{"compound": "Hf₂Si₂O₅N₂ glass", "system": "reaction Si-N + H2O → Si-OH + H-N of one molecule with one Si-N bond, at one 1.69 Å bond picked as typical, with the attacked Si bonded to 3 O and 1 N, and the leaving N to 2 Si and 1 Hf at angles of 121° and 139° to the bond", "method": "r²SCAN on r²SCAN+rVV10 geometries", "remark": "the same calculation in r2SCAN+rVV10 missed its lab check on reaction energies; a learned potential made the glass; other bonds change too; the search is unsure in glasses with a metal; the attacked bond doesn't fully break", "net reaction energy E_rxn (reference: molecule in vacuum and empty glass matrix, negative values favorable) [eV]": 0.55}
{"compound": "TiP-type ZrP", "method": "r²SCAN + Boltzmann transport with electron-phonon scattering", "remark": "this method missed its lab check", "phonon-limited electrical resistivity along a at 295 K [uOhm cm]": 24.9, "ρph along the c axis at 295 K [uOhm cm]": 42.8, "phonon-limited electrical resistivity at 295 K from the direction-averaged conductivity [uOhm cm]": 28.9, "phonon-limited electron mean free path at 295 K, calculated as ρλ divided by the phonon-limited resistivity [nm]": 8.63}
{"compound": "amorphous Ga-Zn oxide (Ga:Zn = 1:2)", "system": "O atom (bonded to 2 Ga and 2 Zn; 3.03 Å from the defect) at an O vacancy holding one H (charge -1; as H on metal; the missing O was bonded to 2 Ga and 1 Zn; nearest metals Ga at 1.6 Å, Ga at 1.7 Å, Zn at 2.1 Å, Zn at 2.6 Å and Zn at 3.5 Å)", "method": "r2SCAN", "remark": "such values missed their lab check; a learned potential made the glass; metals trap two of the electrons, and in HSE06 such forms are almost never as stable as charge +1; the sign means little, as η is near 1", "¹⁷O C_Q [MHz]": 1.38, "electric-field-gradient (EFG) asymmetry η": 0.94}
{"compound": "the gas-phase dissociative ionization e⁻ + TaO2F → TaOF + O⁺ + 2 e⁻", "method": "B2GP-PLYP-D3(BJ)//ωB97X-D3(BJ)", "remark": "not checked against measurements", "thermodynamic threshold (T = 0 K) [eV]": 20.59}